Simulation summary

Calculations on a Pt$_2$PdSi$_4$(10$\bar{1}$1) slab [R$\bar{3}$m] (t$_{film}$ = 9.9 Å) with DFT-PBEsol yield a γ$_{surf}$ of 1.17 J m-2.

Calculations on an ordered Rb$_{0.2}$Na$_{0.8}$I(010) slab [C2/m] (t$_{film}$ = 6.9 Å) with DFT-r2SCAN yield a γ$_{surf}$ of 0.22 J m-2.

With DFT-PBEsol, we obtain for Ag$_2$Ga$_2$SO$_3$ [C2] a ΔE$_f$ of -1.03 eV per atom.

Calculations on a Sb$_{\mathrm{S}}$ center (site 3 of 6) in Hg$_2$Zn$_2$S$_3$Te [Pm] (1 out of 12) with r²SCAN+SOC (remark: doubtful: it includes the strain energy of another functional's geometry) yield a substitution energy E$_{sub}$ of 1.46 eV.

With DFT-PBEsol, we obtain for a neutral Kr$_{\mathrm{i}}$ center in ordered Ba$_{0.5}$Ca$_{0.5}$ [R$\bar{3}$m] (32-site supercell, μ_Ca at the Ca-rich limit) an energy of formation of 1.83 eV.

With DFT-PBEsol, we obtain for LaCuCoP$_2$ [I$\bar{4}$m2] an average DOS within approximately ±0.4 eV of the Fermi level of 0.621 states/eV per atom.

With DFT-r2SCAN, we obtain for a CoCu$_3$(010) slab [C2/m] (t$_{film}$ = 6.1 Å) a total magnetic moment per atom of 0.48 μB/atom.

With WC, we obtain for a Ta$_2$MoN$_3$(010) slab [Pmc2$_1$] (t$_{film}$ = 8.9 Å) an electron work function of 4.68 eV.

Calculations on CuSiF$_6$ [P$\bar{1}$] with B3PW91 yield a theoretical bandgap of 4.43 eV.

Calculations on a neutral V$_{\mathrm{N}}$ center (next to 2 Ge and 2 Si) in SnGe$_2$Si$_3$N$_8$ [Imm2] (periodic cell with 28 atoms) with N12 (remark: doubtful) yield a net spin magnetisation per cell of 0.408 μ_B and a maximum local spin moment of 0.070 μ_B.

Calculations on an ordered W$_{0.625}$Mo$_{0.375}$(10$\bar{1}$0) slab [R32] (t$_{film}$ = 10.2 Å) with vdW-DF2 (remark: doubtful: it includes the strain energy of another functional's geometry) yield a γ$_{surf}$ of 2.77 J m-2.

With DFT-PBEsol, we obtain for an Y$_2$ScGe$_2$(101) slab [P4/mbm] (t$_{film}$ = 9.1 Å) a γ$_{surf}$ of 1.65 J m-2.

Experiment gives undoped Cu2ZnSnSe4 (I-4) a band gap of 1.0 eV (direct). Calculations on a Co$_{\mathrm{Cu}}$ center (site 1 of 2) in kesterite Cu$_2$ZnSnSe$_4$ [I$\bar{4}$] (1 out of 8) with HISS (remark: doubtful: the moment doesn't fit the electron count, so bands are partly filled on this k-mesh) yield a theoretical maximum bandgap in the neighbourhood of the Fermi energy of 1.240 eV, a theoretical HOMO-LUMO gap of 0.000 eV, a net spin magnetisation per cell of 2.75 μ_B and a maximum local spin moment of 2.638 μ_B.

With DFT-PBEsol, we obtain for a neutral Sn-on-Te antisite (site 1 of 2) in La6Sn2Te3S [P-1] (36-atom cell) an average DOS within approximately ±0.4 eV of the Fermi level of 0.425 states/eV per atom.

With HSE12s, we obtain for Sc$_4$PdNi$_2$Cu [R$\bar{3}$m] an average DOS within approximately ±0.4 eV of the Fermi level of 0.516 states/eV per atom.

Calculations on In$_3$Al$_6$B$_2$C [C2/m] with DFT-PBEsol yield a ΔE$_f$ of 0.14 eV per atom.

With DFT-PBEsol, we obtain for In8Se3S [Cm] a crystallographic density D$_x$ of 6.468 g/cc, a mean nearest-neighbor separation of 2.819 Å, a unit-cell parameter a of 8.050 Å, a unit-cell edge length b of 11.95 Å, a lattice parameter c of 6.652 Å and an angle between the a and c axes of the conventional cell of 107.6 deg.

Calculations on a Ti$_2$Pt$_2$In(100) slab [P4/mbm] (t$_{film}$ = 7.4 Å) with DFT-r2SCAN yield a mean nearest-neighbor separation of 2.623 Å, a slab thickness between the outermost nuclei of 5.581 Å and a minimum nearest-neighbour distance of 2.549 Å.

With DFT-r2SCAN, we obtain for CsInBr$_2$ [C2/c] an average distance from Cs to its 6 nearest neighbors of 3.621 Å.

Calculations on a Sr$_3$Cr$_2$O$_8$(100) slab [C2] (t$_{film}$ = 8.6 Å) with DFT-HSE06 yield an electron affinity (EA) of 3.43 eV.

With vdW-DF-cx, we obtain for the (11-20) surface of BaRhPd2Ga4 [R-3m] (4.2 Å film) an electron work function of 3.48 eV.

With SevenNet-l3i5 (machine-learned potential), we obtain for a LiUN$_2$(001) slab [I4$_1$/amd] (t$_{film}$ = 11.0 Å) a γ$_{surf}$ of 0.64 J m-2.

Calculations on Hf$_3$Fe [Cmcm] with DFT-PBEsol yield a mean atomic volume of 18.7 Å³ per atom.

Calculations on ordered Ta$_{0.5}$Nb$_{0.5}$Au [Cmm2] with DFT-r2SCAN yield a unit-cell parameter a of 3.846 Å, a unit-cell edge length b of 4.249 Å, a lattice parameter c of 8.650 Å, a crystallographic density D$_x$ of 15.69 g/cc, a mean nearest-neighbor separation of 2.838 Å and a minimum nearest-neighbour distance of 2.829 Å.